Computed values

formula, space group, system, method, result
Ba2 Fe1 O4, No. 14, -, r²SCAN, ρ 5.54 g/cm³; signed distance to the hull of all other phases (positive above) 13 meV/atom; cohesive energy of the solid 5.31 eV per atom
MgIn2O4, P4122, "temperature: 900, bands: hse06, carriers: electrons, doping: 19", perturbation theory (r²SCAN), ε∞ (AMSET input) 4.0